Simulation summary

[mBJ] double perovskite YBa2SbO6, +4.5% shear strain between [110] and [001]: theoretical band gap = 5.26 eV
[DD-PBE0] C10H18Br2N4S2Sn (P-1, triclinic), at 0.5 GPa: theoretical band gap = 5.63 eV
[HSE06] Li3Ag5 (P4/mmm, tetragonal), +0.5% biaxial strain in the (110) plane: theoretical band gap = 0.00 eV
[rev-vdW-DF2] HSF (P212121, orthorhombic) (remark: doubtful: it relaxed to a cell whose proportions differ from the given one's by over 8%): theoretical band gap = 2.14 eV
[PBEsol] CoAuCu2In8 (I4/mmm): theoretical band gap = 0.00 eV
[PBEsol] ordered Ta0.5Nb0.5Mo (Pmmm, orthorhombic): theoretical band gap = 0.00 eV
[r2SCAN] PtNp (Cmcm, orthorhombic), +3% biaxial strain in the (001) plane, other dimensions held: theoretical band gap = 0.00 eV
[HSE06] ScRbS2 (P63/mmc, hexagonal), on the lattice of CsScS2: theoretical band gap = 2.84 eV